Computed values

Calculations on the (010) surface of GeSi2N4 (P21/m) (4.5 Å film) with GGA-PBE yield a mean nearest-neighbor separation of 1.706 Å, a film thickness t from the outermost nuclear positions of 3.665 Å and a shortest interatomic distance of 1.620 Å.
With GGA-PBEsol, we obtain for TiIrO4 (010) (No. 14) (9.7 Å thick film) a mean nearest-neighbor separation of 1.899 Å, a film thickness t from the outermost nuclear positions of 9.002 Å and a shortest interatomic distance of 1.816 Å.
With GGA-PBEsol, we obtain for Pb3S2Se (10-10) (No. 164) (7.3 Å thick film) a mean nearest-neighbor separation of 2.730 Å, a film thickness t from the outermost nuclear positions of 6.121 Å and a shortest interatomic distance of 2.687 Å.
With GGA-PBE, we obtain for a (110) slab of Sn (thickness ~10 Å, Ge replacing the outermost Sn atoms) a mean nearest-neighbor separation of 2.874 Å, a geometric thickness (center to center of the outermost atoms) of 7.806 Å and a distance from a substituent to the closest unsubstituted atom of the slab of 2.805 Å.